{"compound": "NbS2–SnO monolayer interface", "method": "r²SCAN+rVV10", "unrelaxed separation energy per unit area [J m-2]": 0.279, "equilibrium interlayer distance d_eq [angstrom]": 3.32, "WF of the contact [eV]": 6.30, "vacuum level with the sheet relative to that without it [eV]": -0.925}
{"compound": "CuTe(001) on top of rhombohedral Al2O3(0001)", "method": "r²SCAN+rVV10", "remark": "this method failed a lab check: work of separation", "work of separation per unit area [J m-2]": 0.438}
{"compound": "BaMg2Bi2(0001) on top of MgTiO3(01-12), coincidence cell 2", "method": "r²SCAN+rVV10", "work of separation per unit area [J m-2]": 0.909, "minimum interfacial distance [angstrom]": 1.96, "interface dipole potential [eV]": 0.477}
{"compound": "I4/mmm MoSi2(001) on I4/mmm Mn2Au(001)", "method": "r²SCAN+rVV10", "work of separation per unit area [J m-2]": 3.76, "minimum interfacial distance [angstrom]": 2.66, "contact potential difference V_CPD [eV]": 0.707}
{"compound": "ZrGeO4(112) on an InSb(110) substrate", "method": "r²SCAN+rVV10 with HSE06 band edges", "band offset VBM(ZrGeO4) − VBM(InSb) [eV]": -3.62, "band offset CBM(ZrGeO4) − CBM(InSb) [eV]": 1.99}
{"compound": "TiSi2(010) [Fddd] on top of BeO2H2(001), coincidence cell 3", "method": "r²SCAN+rVV10", "minimum interfacial distance [angstrom]": 2.12, "interface dipole potential [eV]": 0.944}
{"compound": "rhombohedral Ga2O3(01-12) on top of BeS(110)", "method": "r²SCAN+rVV10", "work of separation per unit area [J m-2]": 1.58, "minimum interfacial distance [angstrom]": 1.58, "interface dipole potential [eV]": -1.52}
{"compound": "LaCuOSe(100) on a PbBrF(001) substrate", "method": "r²SCAN+rVV10 with HSE06 band edges", "band offset VBM(LaCuOSe) − VBM(PbBrF) [eV]": 2.50, "band offset CBM(LaCuOSe) − CBM(PbBrF) [eV]": 1.86}
{"compound": "interface between TaC and BP(110)", "method": "r2SCAN meta-GGA", "interface energy [J m-2]": 1.26}
{"compound": "Nb3Ge(100) on top of InPO4(011)", "method": "r²SCAN+rVV10", "remark": "this method failed a lab check: work of separation", "work of separation per unit area [J m-2]": 2.39}
{"compound": "RbLaS2(10-14) on a Si3Ge(110) [diamond structure (100)] substrate, coincidence cell 2", "method": "r²SCAN+rVV10 with HSE06 band edges", "band offset VBM(RbLaS2) − VBM(Si3Ge) [eV]": -2.17, "band offset CBM(RbLaS2) − CBM(Si3Ge) [eV]": 0.430}
{"compound": "Cmcm SrSn(010) on C2/c SrGeO3(100), fit 3", "method": "r²SCAN+rVV10", "minimum interfacial distance [angstrom]": 2.38, "interface dipole potential [eV]": 0.0941}